First-principles data

- In5AlAs6 (P3m1), -0.75% uniaxial strain along [1-100]: r2SCAN meta-GGA cell parameter a 4.236 Å, cell length c 21.06 Å, mass per unit volume 5.304 g/cm³, average nearest-neighbor distance 2.587 Å, minimum first-shell coordination distance d_min of In 2.618 Å, maximum distance from In to its first-shell neighbors 2.659 Å
- 1T-SnSe2 (P-3m1), +2.25% uniaxial strain along [1-100], other dimensions held: HSE12 computed smallest valence-to-conduction band gap at the same k-point 1.954 eV [observed: unstrained SnSe2 (CdI2 type (C6), P-3m1): smallest direct gap = 1.62 eV (direct transition, optical absorption)]